Simulation summary

[LDA on r2SCAN+rVV10 geometries] a vacancy of O at the 180° domain wall on (010) in polar orthorhombic (Pca21) HfO2, with the tetragonal pattern kept and the polar layers in register, at -1% biaxial strain across the polar axis, charge 0, defect at (0.25, 0.75, 0.25) of the non-polar parent's cell, 3-fold O site, one defect per 53 Å² of wall, wall moving with oxygen staying in its cation tetrahedron (remark: not checked against measurements): overall energy barrier for the domain wall to pass the defect, easier direction = 0.187 eV, maximum cumulative energy rise as the domain wall passes the defect, harder direction = 0.188 eV